According to LDA, Ta6Pt7 (R-3m) has a density of states within about 0.4 eV of the Fermi level of 0.789 states/eV per atom.
According to LDA, MnRuBr6 (C2/m) (under biaxial strain of -0.8% in the (010) plane) has a net magnetic moment of 0.74 μB per atom.
According to HISS, Be8HfTa3 (Fmmm) has a volume of 11.6 Å³ per atom.
According to r2SCAN+D3(BJ), ZrSnSe2Te2 (P2/m) has a lowest optical phonon at the zone centre (negative if imaginary) of 28.38 cm⁻¹.
At the MACE-MPA-0 (machine-learned potential) level, ScInO3 (P2/m) (remark: without LO-TO splitting) shows a highest zone-center phonon frequency of 837 cm⁻¹.
At the r²SCAN level, KInI3 (R-3) shows a hole mass (harmonic mean over directions) of 0.928 m_e, a shear modulus (Hill average) of 4.51 GPa, a Young's modulus (Hill average) of 12.14 GPa, an elastic constant C11 of 19.96 GPa and an elastic constant C12 of 10.10 GPa.
At the optB88-vdW level, La8Pd2Se2S3O (C2/m) (at p = 3 GPa) shows a density of states within about 0.4 eV of the Fermi level of 0.613 states/eV per atom.
According to r²SCAN, GeNi6Ga (P4/mmm) has a formation energy of -0.26 eV per atom.
Experiment gives ZnGeP2 (I-42d) a smallest direct gap of 2.37 eV (chalcopyrite, 298 K). According to MS-PBEl, chalcopyrite ZGP (I-42d) has a theoretical smallest direct gap of 1.697 eV.
According to r²SCAN, Sc3InGaN5 (Imm2) (-1.5% biaxial strain in the (001) plane) has a mean electron effective mass of 0.36 electron masses.
According to r2SCAN+D3(BJ), Sn2MgO3 (Pmn2_1) has a volume of 18.5 Å³ per atom.
According to SCAN, TiNiGe half-Heusler (uniaxial [111] strain of +1.6%) has a mean electron effective mass of 0.87 electron masses.
According to LDA, CsIBr (C2/m) (C2/m configuration, 100% heteroatomic pairs) (remark: doubtful: it includes the strain energy of another functional's geometry) has an energy relative to the Cm order with 100% unlike pairs of -23.82 meV/atom.
At the r2SCAN+D3(BJ) level, AuAgBr5 (C2/m) (-0.8% biaxial strain in the (100) plane) shows a lattice constant a of 12.02 Å, a lattice constant b of 5.104 Å, a lattice constant c of 7.718 Å, a density of 5.304 g/cm³, a mean distance to the nearest neighbour of 2.475 Å and a shortest distance from Au to its first shell of neighbours of 2.440 Å.
According to OFR2, Hf2Nb2WC5 (R3m) (R3m configuration, 10% heteroatomic pairs) (remark: doubtful: it includes the strain energy of another functional's geometry) has an energy relative to the R3m order with 20% unlike pairs of 20.65 meV/atom.
According to HSE06, La2NiGaO6 (C2/m) (spins ferromagnetic) has a mean electron effective mass of 1.63 electron masses.